DFT results

According to TASK on r2SCAN+rVV10 geometries, 2H-MoS₂:Ta (P63/mmc, [Ta] = 7.7×10²⁰ cm⁻³, 4.17% of Mo sites) (layered bulk, periodic dopants (q = 0), undoped r2SCAN+rVV10 cell, w/o SOC) (remark: the same calculation in HSE06 missed its lab check) has a hole optical mass in the jellium-doped pure host at equal carrier density of 0.824 m₀ and an unscreened plasma frequency ħω_p (undoped host, same hole density, compensating jellium) of 1.13 eV.
At the LAK on r2SCAN geometries level, P-4m2 Si₃Ge doped with 1.5×10²¹ cm⁻³ In (4.17% of the Si sites) (ordered alloy, periodic array of neutral dopants, site beside 2 Si and 2 Ge, at the undoped r2SCAN lattice, site symmetry mm2, no spin-orbit coupling) (remark: the same calculation in HSE06 missed its lab check; another form is close in energy, and other methods may prefer it) shows an optical effective mass of the undoped host at the same hole concentration in the rigid-band approximation of 0.389 m₀ and an unscreened free-carrier plasma energy from rigid emptying of the undoped host's valence bands to the same hole concentration of 2.31 eV.